DFT results

We ran HISS on a near-interfacial V_Si center in a HfO$_{2}$-on-Si(001) stack (4-fold Si-coordinated site in Si, 1.7 Å away from interface 1, where the upper Si(001) face meets HfO$_{2}$) (remark: one site in one model; shallow levels aren't counted; the defect moves or rebonds away from this site; includes a wider rearrangement of the stack) and found that its stable charge with the Fermi level at the CBM of Si is 0.00 e.